Calculated properties

We ran TM on the neutral silver self-interstitial (Ag_i) in Ag5Cu2 (space group I4/mmm) (35-atom supercell, Ag-rich conditions) (remark: doubtful: it includes the strain energy of another functional's geometry) and found that its defect formation energy is 2.2 eV.
When a neutral vacancy on the platinum sublattice (V_Pt) (site 1 of 5) in NbMoPt14 (space group P4/mmm) (32-atom simulation cell, with respect to the elemental phases) is calculated with PET-MAD-S 1.6 (machine-learned potential), the defect formation energy is 1.1 eV.